Crystal & Symmetry & System & Theory & Result \\
\hline
hexagonal PdAg$_{3}$ & No. 194 & neutral V$_{\mathrm{Pd}}$, 24-atom supercell & r2SCAN & density of states within about 0.4 eV of the Fermi level 0.263 states/eV per atom \\
orthorhombic Cu$_{2}$AsSe$_{2}$S & No. 36 & - & PBEsol & density of states within about 0.4 eV of the Fermi level 0.499 states/eV per atom; shear modulus (Hill average) 12.55 GPa; Young's modulus (Hill average) 35.06 GPa; Poisson's ratio (Hill average) 0.397; longitudinal speed of sound in a polycrystal 3.796 km/s; transverse speed of sound in a polycrystal 1.570 km/s \\
monoclinic CoNi$_{4}$Cu$_{3}$ & No. 10 & - & HSE06 & density of states within about 0.4 eV of the Fermi level 0.262 states/eV per atom; spin polarisation near the Fermi level -21.75 %; largest spin moment on one atom 2.130 μB \\
hexagonal Hf$_{3}$C$_{2}$Sn & No. 194 & - & HISS & density of states within about 0.4 eV of the Fermi level 0.209 states/eV per atom \\